Simulation summary

Crystal, System, Method, Remark, Result
(CH3)3CN* → CH3C(CH2)(CH3)N* + H* on Mo(110), -, RPBE//rev-vdW-DF2, not checked against measurements, reaction energy with each species adsorbed separately -0.01 eV
a-HfO2 slab with 6.7 surface OH per nm², "reaction Hf(NMe2)4 → HfC8H24N4(H)* (in which the surface's O-H bond parts, with what it took from the surface in brackets; Hf(NMe2)4 = tetrakis(dimethylamido)hafnium) at a full inhibitor layer of benzenethiol (bound by PhSH + OH* → C6H5S* + H2O; 4.2 per nm²), 1.19 nm² surface unit cell", optB88-vdW//r2SCAN+rVV10, "not checked against measurements; a product has no bond to the surface, and might desorb; one patch of a glass that a learned potential made; other bonds change too", "ΔE, separated reactants → adsorbed products -0.42 eV"
a-SiO2 with 4.1 OH groups per nm² after chemisorption of Ru(PhEt)(Et-chd) at a surface O-H site to form O-Ru(PhEt)(Et-chd·H)*, "reaction Ru(PhEt)(Et-chd·H)* + H2 → RuH(PhEt)(Et-chd·H)* + H* (with that H on an atom that held the fragment), 1.45 nm² surface unit cell", HSE06-D3(BJ)//r2SCAN+rVV10, "not checked against measurements; a product has no bond to the surface, and might desorb; one patch of a glass that a learned potential made; other bonds change too; the precursor's own reaction is doubtful; the slab has a lower form", "ΔE, separated reactants → adsorbed products -0.52 eV"
the reaction Ru(cyclo[C(CH2CH2)CHCHCHCHCH])(CH2CHCHCH2)* → Ru(CH2CHCHCH2)* + cyclo[C(CH2CH2)CHCHCHCHCH]* on Ru(10-15), -, optB88-vdW//rev-vdW-DF2, this method puts whole depositions too far uphill; a bond is so stretched that an adsorbate may be little more than its pieces, reaction energy with each species adsorbed separately -0.58 eV
bare TiSi2(001) in the C54 phase, "reaction [C4H10O3P]H* + Hf(NMe2)4 → [C4H10O3P]Hf(NMe2)3* + HNMe2 (Hf(NMe2)4 = tetrakis(dimethylamido)hafnium) at a full inhibitor layer of butylphosphonic acid (bound by BuPO3H2 → PC4H10O3* + H*; 3.8 per nm²), 1.57 nm² surface unit cell", r2SCAN+rVV10, not checked against measurements; other bonds change too; the slab has a lower form, "ΔE, separated reactants → adsorbed products -1.36 eV; net reaction energy with reactants and products at infinite separation -0.38 eV"
otherwise clean 2×1-reconstructed Ge(001) with the first atom's dimer partner replaced by one As atom, "reaction H* + H* → H2(g) (recombinative desorption) at neighbouring atoms of two dimers in one row (Ge-H and Ge-H), surface cell area 2.56 nm²", rev-vdW-DF2//r2SCAN+rVV10, not checked against measurements, "reaction energy with products at infinite separation 0.88 eV; ΔE(ads. products), pre-desorption reaction energy 0.83 eV; product desorption energy 0.05 eV"
"otherwise clean Si0.5Ge0.5(001)-2×1, strained to the lattice of Si (−2.0%)", "reaction SiH2Cl* → SiHCl* + H* (decomposition of an adsorbed fragment; the group's H moves to a surface Si atom that is two bonds from its site, and its Si atom bonds to a surface Ge atom that is two bonds from its site) at the two atoms of one dimer (Si-SiH2Cl and Si-Cl), 2.36 nm² cell", rev-vdW-DF2//r2SCAN+rVV10, "not checked against measurements; a state with two lone dangling bonds may have a lower, spin-polarized form; one random arrangement of the alloy", energy of reaction 0.03 eV
reaction cyclo[CH(SiH)CHCHCHCH]* → cyclo[CH(Si)CHCHCHCH]* + H* on Si-terminated hexagonal MoSi2(10-11), -, optB88-vdW//rev-vdW-DF2, not checked against measurements, reaction energy with each species adsorbed separately -0.47 eV
Rh(111) with a terrace F density of 9.1 per nm², "etch step *RhF3 + *F → RhF4(g) (the Rh is an adatom, and takes F from the terrace), surface unit cell of 0.99 nm²", r2SCAN+rVV10, not checked against measurements; its electronic state is in doubt; r2SCAN+rVV10's magnetism here may be an artefact, reaction energy with the adsorbed products as the final state -0.78 eV
reaction Sc(Cp)* → Sc(cyclo[CCHCHCHCH])* + H* on Sc/Si-terminated ScSi(010) (axes c < a < b), -, optB88-vdW//rev-vdW-DF2, this method puts whole depositions too far uphill; the program warned about an electronic state, reaction energy with each species adsorbed separately -0.19 eV
dissociation of adsorbed CH2CH into adsorbed CH2 and CH on the Al-terminated RuAl(100) surface, -, optB88-vdW//rev-vdW-DF2, not checked against measurements, reaction energy with each species adsorbed separately 0.73 eV
pristine (100) surface of TiN, "reaction MoOCl4 → MoOCl3* + Cl* at a full inhibitor layer of butanethiol (bound by BuSH → C4H9S* + ½ H2; 5.6 per nm²), 1.78 nm² surface unit cell", optB88-vdW//r2SCAN+rVV10, "not checked against measurements; other bonds change too; the inhibitors move aside, over an unknown barrier; the reference layer relaxed to a lower form", "ΔE, separated reactants → adsorbed products 0.12 eV"
bare W(110) surface, "reaction [C4H10O3P]H* + Mo(NtBu)2(NMe2)2 → [C4H10O3P]Mo(NtBu)2(NMe2)* + HNMe2 (Mo(NtBu)2(NMe2)2 = bis(tert-butylimido)bis(dimethylamido)molybdenum) at a full inhibitor layer of butylphosphonic acid (bound by BuPO3H2 → PC4H10O3* + ½ H2; 5.4 per nm²), less one molecule per cell,, 1.48 nm² surface unit cell", r2SCAN+rVV10, "not checked against measurements; a product has no bond to the surface, and might desorb; other bonds change too; the reference layer relaxed to a lower form", net reaction energy with reactants and products at infinite separation 0.42 eV
reaction chain-C6* → 2 CCC* on Si-terminated IrSi(011) (axes b < a < c), chain-C6: a chain of bare carbon atoms, optB88-vdW//rev-vdW-DF2, not checked against measurements, reaction energy with each species adsorbed separately 0.99 eV